DFT results

crystal & space group & system & method & remark & mass-weighted lattice relaxation ΔQ between the +2 and +1 charge states [amu^½ Å] & largest atomic displacement between the +2 and +1 charge states [angstrom] \\
\hline
InGaZnO4 & P2/m & interstitial Ga, with its cations ordered, net spin 1 μB at charge +2 and 0 μB at charge +1, in a metastable form at charge +1 & DFT (r2SCAN) & one charge is never the lowest (negative U); the same atoms are lower as another defect & 1.53 & 0.11 \\